{"compound": "CoAl", "space_group": "Pm-3m", "system": "B trapped at a vacancy of Co, B next to 8 Al and 6 Co, including the vacancy's formation, B taken from B2H6 with release of H2, removed Co referred to the pure element", "method": "RPBE on rescaled r2SCAN geometries", "remark": "not checked against measurements; run without spin, though r2SCAN would give the crystal moments", "solution energy without ZPE correction [eV]": 3.04, "solution energy with zero-point vibrational energy (ZPVE) evaluated at the r2SCAN level [eV]": 2.66}
{"compound": "tetragonal ditungsten nitride", "space_group": "I4_1/amd", "system": "Ti atom occupying a W lattice site (TiW)", "method": "r²SCAN", "remark": "not checked against measurements; the host's order may not be its lowest; the ideal crystal is unstable in this method", "solution energy of Ti relative to bulk Ti and bulk W [eV]": -2.70}
{"compound": "excess Mo atom in non-crystalline HfAl2O5", "system": "charge 0, mean over cells' lowest sites", "method": "r²SCAN", "remark": "not checked against measurements; a learned potential made the glass; the glass settled further in some cells", "solution energy with respect to elemental bulk Mo [eV]": 4.29, "solution energy relative to an isolated Mo atom [eV]": -1.32}
{"compound": "extra Mg atom in FSG dielectric (SiOF) (7% F)", "system": "charge +2, Fermi level at mid-gap, mean over cells' lowest sites", "method": "r2SCAN+rVV10 on r2SCAN geometries", "remark": "not checked against measurements; the glass is a bond-switching model", "solution energy with respect to elemental bulk Mg [eV]": -0.23, "solution energy relative to an isolated Mg atom [eV]": -2.05}
{"compound": "non-crystalline Y2O3", "system": "one H2O molecule, at one cell's lowest site, centred 2.45 Å from the nearest atom of the undisturbed glass, closest contact H to O 1.54 Å", "method": "r2SCAN+rVV10", "remark": "not checked against measurements; a learned potential made the glass; for the intact gas, which may also react with the glass", "solution energy (relative to the free gas, negative if bound) [eV]": -1.25, "zero-point correction to the dissolution energy [eV]": 0.09}
{"compound": "interstitial Cd impurity in carbon-doped silicon oxide (SiCOH) with 2 CH3 per 3 Si", "system": "charge +2, Fermi level at mid-gap, mean over cells' lowest sites", "method": "r2SCAN+rVV10 on r2SCAN geometries", "remark": "not checked against measurements; the glass is a bond-switching model", "solution energy with respect to elemental bulk Cd [eV]": 3.29, "solution energy relative to an isolated Cd atom [eV]": 1.96}
{"compound": "excess Al atom in non-crystalline La2Si2O7", "system": "charge +3, Fermi level at mid-gap, mean over cells' lowest sites", "method": "r2SCAN+rVV10 on r2SCAN geometries", "remark": "not checked against measurements; a learned potential made the glass", "solution energy with respect to elemental bulk Al [eV]": -3.33, "solution energy relative to an isolated Al atom [eV]": -7.07}
{"compound": "excess Zn atom in non-crystalline MgAl2O4", "system": "charge 0, mean over cells' lowest sites", "method": "DD-PBE0 on r2SCAN geometries", "remark": "not checked against measurements; a learned potential made the glass", "solution energy relative to an isolated Zn atom [eV]": 0.95}